According to BEEF-vdW, As substituting for Si (5-fold site) in LaFeSi2 (space group Cmcm) (1 in 16) (remark: doubtful: it includes the strain energy of another functional's geometry) has a ΔE_sub of 0.0 eV.
At the r²SCAN level, AuCu4Zn4 (space group I4/mmm) shows an E_form of -0.1 eV/atom.
According to r2SCAN+rVV10, a neutral interstitial H atom (H_{i}) in ordered In0.5Ga0.5P0.75As0.25 (space group R3m) (periodic cell with 48 atoms) (remark: doubtful) has a total spin magnetic moment of the cell of 0.500 Bohr magnetons and a maximum spin magnetic moment on a single atom of 0.030 Bohr magnetons.
At the optB88-vdW level, MgPd2Zn (space group Immm) shows a calculated VBM–CBM gap of 0.0 eV.
At the PBEsol level, a (101)-oriented surface of MnSiTa4 (space group P4/mcc) (d_slab = 5.8 Å) shows a surface energy σ of 2.8 J/m2.
According to HSE06, a Te dopant on a Sb site (TeSb) (site 2 of 2) in ordered GaAs0.75Sb0.25 (space group Cm) (substituted fraction x = 1/6) has a calculated widest DOS gap near the Fermi level EF of 0.238 eV and a calculated E_gap (HOMO-LUMO) of 0.000 eV. Measurements on GaAs0.75Sb0.25 (alloy, F-43m) find a band gap of 1.08 eV (film, 300 K, photoemission).
According to r²SCAN, MnFe3PtNi3 (space group Cm) (remark: not the ground state; doubtful) has a volume per atom of 12 Å3/atom.
According to PBEsol, a (110)-oriented surface of thortveitite-type As2Mn2O7 (d_slab = 10.4 Å) (remark: not the ground state) has an ionization energy of 5.3 eV.
At the PET-OMAD-S (machine-learned potential) level, N3Sc2Y (space group Pmmn) shows a G_Hill of 142.6 GPa, a polycrystalline Young's modulus (Hill) of 339.9 GPa, a Poisson's ratio νH in the Hill approximation of 0.191, a longitudinal sound velocity vl (polycrystalline) of 8.638 km/s, a polycrystalline transverse sound velocity of 5.336 km/s and a Debye temperature from elastic constants of 761.1 K.
At the PBEsol level, a (110)-oriented surface of Au4MnY (space group P4/mmm) (d_slab = 10.0 Å) shows a net magnetic moment μ of 0.7 μB per atom.
According to r2SCAN+SOC, the (10-10) surface of HfIrGe (space group P63mc) (11.0 Å film) (remark: doubtful: it includes the strain energy of another functional's geometry) has a surface energy σ of 2.0 J/m2.
According to mTASK, a neutral Mo vacancy in MoRu4Al3 (space group P4/mmm) (32-atom cell) has a mean density of states in a window of roughly ±0.4 eV centred on EF of 0.551 states/eV per atom.
According to PBEsol, ordered PtGe0.5Si0.5 (space group Pmma) has a volume per atom of 15 Å3/atom.
According to r²SCAN, the (11-20) surface of BaPtAl2 (space group R3m) (6.5 Å film) has a surface energy σ of 0.9 J/m2.
At the EAM (force field) level, Mo3Ta4 (space group R3m) shows a wavenumber of the lowest-lying optical phonon at the Brillouin zone centre (negative if imaginary) of 104.0 cm⁻¹.
According to rVV10, a Lu dopant on an Y site (LuY) in B2Ba2ClO6Y (space group P2_1/m) (substituted fraction x = 1/4) (remark: doubtful: it includes the strain energy of another functional's geometry) has a ΔE_sub of 0.3 eV.